{"compound": "magnesium cyanamide (MgCN₂)", "space_group": "#194", "system": "Vac(N)", "method": "HSE06", "transition level above valence band (+1/0) [eV]": 4.08, "transition level below conduction band (+1/0) [eV]": 0.89, "transition level above valence band (0/-1) [eV]": 4.34, "transition level below conduction band (0/-1) [eV]": 0.63, "transition level above valence band (-1/-2) [eV]": 4.68, "transition level below conduction band (-1/-2) [eV]": 0.29}
{"compound": "Pd₃CaBa₂O₆ (111) surface", "space_group": "#69", "system": "O-terminated, with CaPdO beneath, from the bulk band edges", "method": "r2SCAN", "electron affinity [eV]": 2.87}
{"compound": "MgHgS2", "space_group": "P-4m2", "system": "(001) surface, ending in half a plane of Hg over S", "method": "r2SCAN", "tensile surface stress averaged over directions [N/m]": -0.2}
{"compound": "La5Si3N9", "space_group": "Cmce", "system": "(110) surface, ending in half a plane of La4N4 over La, from the bulk band edges", "method": "r2SCAN", "ionization potential [eV]": 2.62}
{"compound": "Sb₄P₆Se₁₈ (104̄) surface", "space_group": "#14", "system": "Se-terminated, with Se and Se beneath, from the bulk band edges", "method": "r2SCAN+rVV10", "ionization potential [eV]": 5.91}
{"compound": "Cu2ScO4", "space_group": "I41/a", "system": "(101) surface, ending in O over ScO, from the bulk band edges", "method": "r2SCAN", "ionization potential [eV]": 5.43}
{"compound": "Mg2Pt3O8", "space_group": "C2/m", "system": "Mg vacancy", "method": "r2SCAN with HSE06 band edges", "remark": "further charges may be stable", "transition level above valence band (-1/-2) [eV]": 1.60, "transition level below conduction band (-1/-2) [eV]": 1.44}
{"compound": "RbTi2Br9", "space_group": "P2/c", "system": "Ga on Ti's site", "method": "r2SCAN+rVV10 with HSE06 band edges", "zero phonon line (electron capture at charge 0) [eV]": 1.70, "relaxation energy (electron capture at charge 0) [eV]": 0.86, "mean phonon energy (electron capture at charge 0) [meV]": 19, "lower bound on the Huang Rhys factor (electron capture at charge 0)": 45.9, "classical barrier to nonradiative capture (electron capture at charge 0) [eV]": 0.20, "emission peak if radiative (electron capture at charge 0) [eV]": 0.84}